Computed values

largely disordered CaTi/amorphous Al2O3 interface, interfacial oxygen 2 nm⁻² / r2SCAN meta-GGA (remark: a learned potential made the glass; this method failed its lab check) / EWF 3.467 eV